{"compound": "rhombohedral InGaSeTe", "space_group": "R3m, #160", "system": "2D slab, 2 layers thick", "method": "HSE06@PBE", "remark": "doubtful", "ionization potential [eV]": 5.1}
{"compound": "Ga2AlAs3", "space_group": "Imm2", "system": "(100) surface, 10.2 Å film", "method": "rSCAN", "ionization potential [eV]": 5.4}
{"compound": "rhombohedral Cd2AsCl", "space_group": "R3m, #160", "system": "(11-20) slab, 8.8 Å thick", "method": "GGA-PBEsol", "ionization potential [eV]": 5.2}
{"compound": "orthorhombic Sc2AlN3", "space_group": "Immm, #71", "system": "(001) slab, 13.7 Å thick", "method": "GGA-PBEsol", "ionization potential [eV]": 3.4}
{"compound": "cubic CsKSiF6", "space_group": "F-43m, #216", "system": "(110) slab, 6.1 Å thick", "method": "GGA-PBEsol", "ionization potential [eV]": 7.8}
{"compound": "Cd3F2Br4", "space_group": "I4/mmm", "system": "(100) surface, 4.0 Å film", "method": "LDA", "ionization potential [eV]": 6.3}
{"compound": "TlInSe2", "space_group": "I4/mcm", "system": "(101) surface, 5.1 Å film", "method": "GGA-PBEsol", "ionization potential [eV]": 5.3}
{"compound": "trigonal InAlN2", "space_group": "P3m1, #156", "system": "(11-20) slab, 6.6 Å thick", "method": "GGA-PBEsol", "ionization potential [eV]": 5.5}
{"compound": "orthorhombic Pt3NiS4", "space_group": "Pmmm, #47", "system": "(110) slab, 12.0 Å thick", "method": "GGA-PBE", "ionization potential [eV]": 5.4}
{"compound": "trigonal AlBN2", "space_group": "P3m1, #156", "system": "(11-20) slab, 7.2 Å thick", "method": "vdW-DF", "ionization potential [eV]": 5.1}
{"compound": "wurtzite CdTe", "space_group": "P63mc", "system": "(10-10) surface, 11.8 Å film", "method": "GGA-PBEsol", "ionization potential [eV]": 5.2, "experiment": "CdTe (phase not stated): ionisation energy = 5.78 eV (photothreshold)"}
{"compound": "LiNbO3-type lithium metatantalate", "system": "(11-20) slab, 7.7 Å thick", "method": "GGA-PBEsol", "ionization potential [eV]": 7.1}
{"compound": "Mo2Se3Te", "system": "2D slab", "method": "r²SCAN", "ionization potential [eV]": 5.4}
{"compound": "tetragonal Zn5S4Te", "space_group": "I-4m2, #119", "system": "(100) slab, 3.9 Å thick", "method": "GGA-PBE", "ionization potential [eV]": 5.0}
{"compound": "Ca2NI", "space_group": "R-3m", "system": "(11-20) surface, 7.5 Å film", "method": "GGA-PBEsol", "ionization potential [eV]": 3.5}
{"compound": "hexagonal diamond elemental tin", "system": "(0001) slab, film thickness: 11.4 Å, termination: H", "method": "r²SCAN", "ionization potential [eV]": 4.6}
{"compound": "HfSSe", "system": "sheet", "method": "LDA", "ionization potential [eV]": 5.8}
{"compound": "orthorhombic lanthanum gallium oxide", "system": "(001) slab, 8.3 Å thick", "method": "PBE+D3", "ionization potential [eV]": 6.0}
{"compound": "tetragonal In3P2As", "space_group": "I-4m2, #119", "system": "(100) slab, 4.3 Å thick", "method": "HSE", "ionization potential [eV]": 5.7}
{"compound": "diamond cubic Si", "space_group": "Fd-3m", "system": "(111) surface, 9.5 Å film, hydrogen-capped", "method": "HSEsol", "ionization potential [eV]": 5.2}
{"compound": "KNa2SbS4", "space_group": "I-42m", "system": "(001) surface, 3.9 Å film", "method": "GGA-PBE", "ionization potential [eV]": 6.0}
{"compound": "tetragonal In5P4As", "space_group": "I-4m2, #119", "system": "(100) slab, 8.5 Å thick", "method": "GGA-PBE", "ionization potential [eV]": 5.1}
{"compound": "zincblende cadmium(II) selenide", "system": "(110) slab, 12.9 Å thick", "method": "r²SCAN", "ionization potential [eV]": 6.0, "experiment": "CdSe (phase not stated): ionisation energy = 6.62 eV (single crystal, (110) face, 1x1 surface)"}
{"compound": "trigonal In2SeS", "space_group": "P-3m1, #164", "system": "2D slab, 2 layers thick", "method": "revPBE+D3(BJ)", "ionization potential [eV]": 5.9}